Computed values

According to r²SCAN+rVV10, hydroxylated monoclinic ZrO2(-111) (4.5 bridging OH per nm²) with adsorbed N2 (adsorbed without dissociation, 0.75/nm²) has a shortest bond from adsorbate N to surface Zr of 2.64 Å and a largest change in N-N bond length on adsorption of 0.000 Å.